According to DFT (r2SCAN), an O atom (bonded to 2 In and 2 Zn; 3.66 Å from the defect) at interstitial H (charge -1; as a hydroxyl; nearest metals In at 2.6 Å, In at 2.7 Å, In at 2.9 Å, Ga at 3.1 Å and In at 3.3 Å) in amorphous InGaZnO4 of low density (5.53 g/cm³) (remark: not checked against measurements; a learned potential made the glass; metals trap two of the electrons, and in HSE06 such forms are almost never as stable as charge +1; without the cell's charged background, about 0.2 eV higher per unit of positive charge; with the core hole its sign may differ) has an O 1s XPS binding energy shift (initial-state approximation) referenced to the mean of all O sites in the defect-free film of -0.28 eV and an initial-state O 1s core-level binding energy shift relative to the same atom in the defect-free structure of -0.20 eV.